Computed values

Formula & Symmetry & Theory & Enthalpy of formation [eV per atom] \\
\hline
Li$_2$CoFeAlS$_5$ & P1, No. 1 & r2SCAN meta-GGA & -1.03 \\
CaY2Po4 & P2/c & r2SCAN+rVV10 & -1.43 \\